Calculated properties

Compound  Symmetry  System  Theory  Remark  Result
HgSO4  Pmn21  (100) surface, 9.8 Å film  DFT (LDA)  -  ionization potential 7.76 eV
PtCdSb3  I4mm  -  PET-OMat-S (machine-learned potential)  doubtful: it includes the strain energy of another functional's geometry  formation energy 0.08 eV/atom
CN₂Nb₂Ta  C2, #5  P_C center, (100) biaxial strain ε∥ = +2.4% (ordered-cell indexing), 1 of 4 sublattice sites  DFT-PBEsol  -  density of states within about 0.4 eV of the Fermi level 0.367 states/eV per atom
ordered Hf₀.₅Ti₀.₅O₂(100)  I4̄m2, #119  slab thickness = 9.7 Å  SevenNet-l3i5 (machine-learned potential)  -  surface energy 0.79 J/m2
AsB₆P₅  Cm, #8  S_P center (site 4 of 5), site fraction 1/15  PBEsol+D3(BJ)  -  computed widest gap near the Fermi level 1.073 eV; computed gap between filled and empty levels 0.000 eV
C₃GeSi₃Sn(112̄0)  R3m, #160  slab thickness = 8.4 Å  DFT (LDA)  -  ionization potential 4.61 eV
Ga2Al2SiO8  C2/m  -  PBE+D3  -  formation energy -2.59 eV/atom
rutile WO2  P42/mnm  (110) surface, 7.0 Å film  DFT-r2SCAN  -  surface energy 1.68 J/m2
CsKNb2O6  P4/mmm  -  BLYP  -  computed band gap 1.38 eV
InAl4Sb5  P1  neutral Al vacancy (site 3 of 4), 30-atom cell  DFT-PBEsol  doubtful  net spin moment of the cell 0.917 μB
CsCl-type LiPd  Pm-3m  Pt substituting for Pd, 1 in 16  DFT-PBEsol  -  lattice constant a 2.937 Å; mean distance from the doped site to its 8 nearest neighbours 2.540 Å; change in volume per atom -0.206 %
Ni2SiGe  Pmc21  (010) surface, 11.5 Å film  DFT-r2SCAN  -  density of states within about 0.2 eV of the Fermi level 0.476 states/eV per atom
Mg5Cd  C2/m  -  DFT-PBE  -  lattice constant a 5.484 Å; lattice constant b 9.509 Å; lattice constant c 10.26 Å
Ba₂O₁₂PbSrTi₄  Cm, #8  -  DFT-PBEsol  doubtful  hole mass (harmonic mean over directions) 1.554 m_e
AlCoCu(110)  F4̄3m, #216  slab thickness = 3.9 Å  DFT-r2SCAN  doubtful: it includes the strain energy of another functional's geometry  surface energy 1.23 J/m2
B₁₂C₂Ge  Cm, #8  -  DFT-PBEsol  -  mean distance from C to its 4 nearest neighbours 1.591 Å; mean distance from Ge to its 4 nearest neighbours 2.050 Å